Calculated properties

[r2SCAN+rVV10//rev-vdW-DF2] BH2N(CH3)2* dissociation to BHN(CH3)2* + H* at the (110) surface of tungsten (remark: the same calculation in rev-vdW-DF2 missed its lab check): forward activation barrier from the adsorbed reactant = 0.43 eV, transition-state energy relative to the gas-phase reactant = -2.70 eV
[optB88-vdW//rev-vdW-DF2] surface reaction MoCl4_ads → MoCl3_ads + Cl_ads on Mo(110) with 23.2 × 10¹⁴ cm⁻² of preadsorbed B, surface cell area 1.12 nm² (remark: the same calculation in rev-vdW-DF2 missed its lab check on clean surfaces' barriers; an adsorbed state may be short-lived; the barrier may be too low, as DFT didn't follow the whole path): forward activation barrier from the adsorbed reactant = 0.77 eV
[r2SCAN+rVV10//rev-vdW-DF2] the reaction NCCN* → CCN* + N* on Rh(211) (remark: the same calculation in rev-vdW-DF2 missed its lab check; the slab's lower magnetic state isn't used): forward activation barrier from the adsorbed reactant = 1.11 eV
[optB88-vdW//rev-vdW-DF2] H loss from cyclo[CH2CH2CH2CH2CH2]* to the surface, giving cyclo[CH2CH2CH2CH2CH]* + H*, on Ru(0001) (remark: the same calculation in rev-vdW-DF2 missed its lab check): forward activation barrier from the adsorbed reactant = 0.75 eV, transition-state energy relative to the gas-phase reactant = 0.05 eV
[r2SCAN+rVV10//rev-vdW-DF2] C–C bond cleavage in C2* to give 2 C* on Ir(111) (remark: the same calculation in rev-vdW-DF2 missed its lab check): forward activation barrier from the adsorbed reactant = 0.96 eV
[r2SCAN+rVV10//rev-vdW-DF2] reaction CH3C(CH2)CH2* → tmm* + H* on Al-terminated θ-CuAl2(001), tmm: trimethylenemethane (remark: the same calculation in rev-vdW-DF2 missed its lab check): forward activation barrier from the adsorbed reactant = 1.14 eV
[RPBE//rev-vdW-DF2] the reaction OC(O)CC(O)CFO* → OC(O)CC(O)CO* + F* on Cu(111) (remark: a lower path, on which other bonds change too, may exist): forward activation barrier from the adsorbed reactant = 1.40 eV
[optB88-vdW//rev-vdW-DF2] the reaction CH3O* → CH3* + O* on Si-terminated tetragonal MoSi2(112) (remark: the same calculation in rev-vdW-DF2 missed its lab check): forward activation barrier from the adsorbed reactant = 1.93 eV